At the PET-OMAD-S (machine-learned potential) level, CsCl-type ScIr shows an arithmetic mean of the Voigt and Reuss shear moduli of 64.04 GPa, a VRH Young's modulus of 170.0 GPa, a C11 of 218.1 GPa, a C12 of 137.0 GPa, a C44 of 86.98 GPa and a ν (Hill average) of 0.327.
At the GGA-PBEsol level, Mg3SnTe4 (#123) shows an arithmetic mean of the Voigt and Reuss shear moduli of 29.64 GPa, a VRH Young's modulus of 74.02 GPa, a C11 of 85.21 GPa, a C12 of 40.60 GPa, a C13 of 20.35 GPa and a C33 of 108.6 GPa.
At the GGA-PBEsol level, Sn3PbS2Se2 (#12) shows an arithmetic mean of the Voigt and Reuss shear moduli of 31.93 GPa, a VRH Young's modulus of 80.84 GPa, a highest Gamma-point phonon wavenumber of the calculated cell of 201.8 cm⁻¹, a mixing energy relative to Pb2SSe and Sn2SSe in the C2/m structure of 2.069 meV atom⁻¹, a ν (Hill average) of 0.266 and an aggregate compressional wave velocity VP of 3.956 km/s.
According to MACE-MPA-0 (machine-learned potential), La2Co4ZnGe3 (#115) has an arithmetic mean of the Voigt and Reuss shear moduli of 38.15 GPa, a VRH Young's modulus of 101.9 GPa, a C11 of 151.7 GPa, a C12 of 54.63 GPa, a C13 of 96.17 GPa and a C33 of 146.7 GPa.
According to MACE-MPA-0 (machine-learned potential), Hf6C2O (#162) has an arithmetic mean of the Voigt and Reuss shear moduli of 80.74 GPa, a VRH Young's modulus of 208.9 GPa, a C11 of 286.7 GPa, a C12 of 116.8 GPa, a C13 of 102.7 GPa and a C33 of 299.8 GPa.
At the PET-OMat-S (machine-learned potential) level, Cu2TlAlSe4 (#121) shows an arithmetic mean of the Voigt and Reuss shear moduli of 21.77 GPa, a VRH Young's modulus of 57.54 GPa, a C11 of 70.80 GPa, a C12 of 44.49 GPa, a C13 of 46.05 GPa and a C33 of 69.88 GPa.
At the MACE-MPA-0 (machine-learned potential) level, V8Pd (#139) shows an arithmetic mean of the Voigt and Reuss shear moduli of 50.54 GPa, a VRH Young's modulus of 139.1 GPa, a C11 of 278.8 GPa, a C12 of 146.1 GPa, a C13 of 143.8 GPa and a C33 of 261.6 GPa.
According to MACE-MPA-0 (machine-learned potential), AgCuAl3 (#107) has an arithmetic mean of the Voigt and Reuss shear moduli of 16.51 GPa, a VRH Young's modulus of 46.73 GPa, a C11 of 132.6 GPa, a C12 of 77.65 GPa, a C13 of 70.64 GPa and a C33 of 127.5 GPa.
At the PET-MAD-S 1.6 (machine-learned potential) level, Nb5Al3 (Cmmm) shows an arithmetic mean of the Voigt and Reuss shear moduli of 64.82 GPa, a VRH Young's modulus of 168.5 GPa, a ν (Hill average) of 0.300, an aggregate compressional wave velocity VP of 5.856 km/s, a vt (polycrystal) of 3.130 km/s and an elastic-constant Debye temperature TD of 403.9 K.
At the MACE-MPA-0 (machine-learned potential) level, Y2CuAl3 (#8) shows an arithmetic mean of the Voigt and Reuss shear moduli of 44.68 GPa, a VRH Young's modulus of 110.8 GPa, a ν (Hill average) of 0.240, an aggregate compressional wave velocity VP of 5.470 km/s, a vt (polycrystal) of 3.200 km/s and an elastic-constant Debye temperature TD of 386.4 K.
According to PET-OMat-S+D3(BJ) (machine-learned potential), GaPSiSe (#156) has an arithmetic mean of the Voigt and Reuss shear moduli of 29.20 GPa, a VRH Young's modulus of 69.58 GPa, a C11 of 138.8 GPa, a C12 of 25.79 GPa, a C13 of 10.46 GPa and a C33 of 36.96 GPa.
According to MACE-MPA-0 (machine-learned potential), Gd2Rh6BC (#225) has an arithmetic mean of the Voigt and Reuss shear moduli of 67.23 GPa, a VRH Young's modulus of 179.3 GPa, a C11 of 285.4 GPa, a C12 of 127.1 GPa, a C44 of 60.30 GPa and a ν (Hill average) of 0.334.